First-principles data

Calculations on the coincidence interface of Rh(111) with β-Si3N4(0001) (matched at 25:3 surface cells, rotated by 30°, Si3N4 strained by 2% and 2%) with r2SCAN (remark: an idealized interface) yield a closest Rh-N contact distance between the two sides of the interface of 2.08 Å and a closest Rh-Si contact distance between the two sides of the interface of 2.26 Å.